{"compound": "Mn5FeC3", "space_group": "Pmn21", "method": "DFT-r2SCAN", "calculated band gap [eV]": 0.00}
{"compound": "AcTeF", "space_group": "P-6m2, no. 187", "method": "r²SCAN+rVV10", "volume per atom [A^3/atom]": 26.3}
{"compound": "Cs2PtBi2", "space_group": "Cmcm, no. 63", "method": "r²SCAN+rVV10", "formation energy [eV per atom]": -0.34}
{"compound": "CoFeF6", "space_group": "P-1", "method": "r²SCAN linear response", "width of the magnon spectrum calculated by linear response [meV]": 87, "θCW (linear response) [K]": -527, "Dsw (linear response) [meV Å²]": 1613, "MFA Curie temperature from linear-response Jij [K]": 624}
{"compound": "C7H8S2", "space_group": "P1, no. 1", "method": "r²SCAN+D4", "ρ [g/cm3]": 1.37}
{"compound": "Li4ZrS4", "space_group": "C2/m, no. 12", "method": "an optimally tuned hybrid (PBE-based)", "optimally tuned short-range exact-exchange fraction [%]": 34.2, "second central moment of the Wannier function used in the tuning procedure [Å²]": 2.02}
{"compound": "VBr3", "space_group": "P63/mcm, no. 193", "method": "r²SCAN+rVV10", "formation energy [eV per atom]": -1.14, "experimental value": "VBr3 (R-3): formation enthalpy = -433.5 kJ/mol, or -1.123 eV/atom (298 K)"}
{"compound": "AuGaTe2", "space_group": "I-42m, no. 121", "method": "r²SCAN+rVV10", "net spin moment [Bohr magnetons per atom]": 0.00}
{"compound": "LuHfO3F", "space_group": "P21, no. 4", "method": "DFT-HSE06", "volume per atom [A^3/atom]": 12.3}
{"compound": "Zr4Cd2In", "space_group": "Cmmm, no. 65", "method": "DFT-r2SCAN", "net spin moment [Bohr magnetons per atom]": 0.00}
{"compound": "Li3Cr2TiO6", "space_group": "C2/m, no. 12", "method": "r²SCAN+U", "formation energy [eV per atom]": -2.55}
{"compound": "K3Mn2AuO4", "space_group": "P4/mmm, no. 123", "system": "double counting: following, kelvin: 600", "method": "PBEsol+DMFT at 600 K", "share of the density of states projected onto magnetic ions at the poorer edge of that gap [%]": 0.0}
{"compound": "Ba2CuF6", "space_group": "Cmce", "method": "DFT-PBE", "largest atomic magnetic moment [μB]": 0.70, "spontaneous magnetization [T]": 0.08, "energetic preference for ferromagnetism over the lowest-lying alternative ordering [meV per magnetic atom]": 0.0}
{"compound": "AgBeAlTe3", "space_group": "Cc, no. 9", "method": "DFT-HSE06", "formation energy [eV per atom]": -0.47}
{"compound": "ReFeSi", "space_group": "Cmcm, no. 63", "method": "DFT-r2SCAN", "shear modulus [GPa]": 157, "modulus of elasticity in tension [GPa]": 398}
{"compound": "FeTi2VO7", "space_group": "P21/c", "method": "r²SCAN+U", "formation energy [eV per atom]": -2.75}
{"compound": "MnO(OH)2", "space_group": "Ama2, no. 40", "method": "r²SCAN+U", "net spin moment [Bohr magnetons per atom]": 0.00}
{"compound": "Cs2HgPdF6", "space_group": "Fm-3m, no. 225", "method": "DFT-HSE06", "largest atomic magnetic moment [μB]": 1.44, "spontaneous magnetization [T]": 0.00, "energetic preference for ferromagnetism over the lowest-lying alternative ordering [meV per magnetic atom]": -23}
{"compound": "LuPd2Sn", "space_group": "Fm-3m", "method": "DFT-PBE", "ρ [g/cm3]": 11.05, "energy above the lowest-energy combination of other phases [meV/atom]": -40, "cohesive energy Ec [eV per atom]": 4.55, "electronic density of states at the Fermi level N(EF) [per eV per atom]": 0.43}
{"compound": "FeSbF8", "space_group": "Cmme, no. 67", "method": "DFT-PBE", "ρ [g/cm3]": 3.01, "energy above the lowest-energy combination of other phases [meV/atom]": -6, "cohesive energy Ec [eV per atom]": 3.88}
{"compound": "GdC4", "space_group": "P21/c, no. 14", "method": "DFT-r2SCAN", "ρ [g/cm3]": 5.83, "electronic density of states at the Fermi level N(EF) [per eV per atom]": 0.29}
{"compound": "NaCo3O6", "space_group": "Cm", "method": "r²SCAN+U", "net spin moment [Bohr magnetons per atom]": 0.00}
{"compound": "Ba2ScHO3", "space_group": "I4mm, no. 107", "method": "DFT-r2SCAN", "ρ [g/cm3]": 5.22, "cohesive energy Ec [eV per atom]": 5.50}
{"compound": "K3Mg2Cr2F12", "space_group": "C2/c, no. 15", "method": "a test of r²SCAN+U's magnetic order (no splitting calculated)", "average altermagnetic spin splitting (HSE06) [eV]": 0.000}
{"compound": "Y2O2BrCl", "space_group": "Pmma, no. 51", "method": "DFT-PBE", "calculated direct gap Eg^dir [eV]": 4.81}
{"compound": "Ca2Cu4Si3P", "space_group": "P4mm, no. 99", "method": "DFT-r2SCAN", "calculated band gap [eV]": 0.00}
{"compound": "Cs3Ba2Pa3O11", "space_group": "P4/mmm, no. 123", "method": "DFT-r2SCAN", "volume per atom [A^3/atom]": 19.2}
{"compound": "LiFeSi2O6 clinopyroxene", "space_group": "P21/c, no. 14", "method": "r²SCAN+U", "calculated direct gap Eg^dir [eV]": 2.99}
{"compound": "cubic ZrO2", "space_group": "Fm-3m, no. 225", "method": "DD-r²SCANH with spin-orbit coupling", "calculated band gap [eV]": 5.56, "experimental value": "band gap = 5.8 eV (cubic fluorite, indirect)"}
{"compound": "Ti5AlSb2", "space_group": "I4/mcm, no. 140", "method": "PBEsol+DMFT at 600 K with a fixed double counting", "share of the density of states projected onto magnetic ions at the poorer gap edge in dynamical mean-field theory (0 if there is no gap or a wide band sets it) [%]": 0.0}
{"compound": "Eu2HfO4", "space_group": "Cmce, no. 64", "method": "DFT-r2SCAN", "ρ [g/cm3]": 8.68, "energy above the lowest-energy combination of other phases [meV/atom]": 34, "cohesive energy Ec [eV per atom]": 6.57}
{"compound": "Cs2TlNbSe4", "space_group": "I-42m, no. 121", "method": "r²SCAN+rVV10", "net spin moment [Bohr magnetons per atom]": 0.00}